{"formula": "Cs2CdSeSO6", "sg": "R3m", "xc": "DFT-LDA", "remark": "doubtful: it includes the strain energy of another functional's geometry", "Cs2CdSe2O6–Cs2CdS2O6 mixing energy (R-3m endmembers as reference) [meV atom⁻¹]": 1.923}
{"formula": "Co", "sg": "Fm-3m", "case": "(111) surface, 8.1 Å film", "xc": "WC", "net magnetic moment μ [Bohr magnetons per atom]": 1.68}
{"formula": "HfZrO4", "sg": "P21", "case": "(001) surface, 15.8 Å film", "xc": "GGA-PBE", "computed Eg (direct) [eV]": 2.909}
{"formula": "tetragonal CNNbTi", "sg": "I-4m2, No. 119", "case": "B substitutional on N (B_N) (next to 4 Nb and 2 Ti), B doping level: 12.5%", "xc": "MS2", "electronic density of states near the Fermi level (within about 0.4 eV) [states/eV per atom]": 0.329}